Simulation summary

Task: estimate the HSE06 on r2SCAN geometries result for a Zn atom (bonded to 4 O; 2.37 Å from the defect) at interstitial H (charge -1; as a hydroxyl; nearest metals Zn at 2.4 Å, In at 2.6 Å, In at 2.7 Å, Zn at 2.8 Å and In at 2.9 Å) in non-crystalline In-Zn oxide of metal composition In:Zn = 2:1 (remark: such values missed their lab check; a learned potential made the glass; it may ionize in a larger cell; metals trap two of the electrons, and in HSE06 such forms are almost never as stable as charge +1; includes a lasting rearrangement of the glass).
Answer: quadrupole coupling C_Q of ⁶⁷Zn 19.2 MHz

Q: What does G0W0@ωB97X-D3(BJ)//ωB97X-D3(BJ) give for gaseous RuCp(allyl)(CO) (name: (allyl)(carbonyl)(cyclopentadienyl)ruthenium) (remark: not checked against measurements)?
A: The binding energy of occupied level 19 (counted from the highest, with levels of like energy grouped) is 22.9 eV, the binding energy of occupied level 20 (counted from the highest, with levels of like energy grouped) is 24.8 eV, the binding energy of occupied level 21 (counted from the highest, with levels of like energy grouped) is 27.2 eV and the binding energy of occupied level 22 (counted from the highest, with levels of like energy grouped) is 33.6 eV.

Task: estimate the RPBE//rev-vdW-DF2 result for SiH2Cl2 adsorbed on Si-terminated MnP-type RhSi(011) (axes b < a < c) precovered with 4.4 PF3 per nm² (1.58 nm² cell) (remark: the same calculation in rev-vdW-DF2 missed its lab check on clean surfaces; an adsorbed state may be short-lived).
Answer: change in adsorption energy from the clean surface (positive if weaker) -0.08 eV

Q: What does r²SCAN give for an O atom (bonded to 1 In and 3 Zn; 2.93 Å from the defect) at an O vacancy holding one H (charge +1; as H on metal; the missing O was bonded to 1 In and 2 Zn; nearest metals Zn at 1.8 Å, Zn at 1.9 Å, In at 2.4 Å, In at 3.4 Å and Zn at 3.5 Å) in non-crystalline In-Zn oxide of metal composition In:Zn = 1:1 (remark: not checked against measurements; a learned potential made the glass; without the cell's charged background, about 0.2 eV higher per unit of positive charge; with the core hole its sign may differ)?
A: The initial-state O 1s binding-energy shift (relative to its element's mean in the defect-free film) is -0.18 eV and the initial-state O 1s binding-energy shift (relative to the same atom without the defect) is 0.14 eV.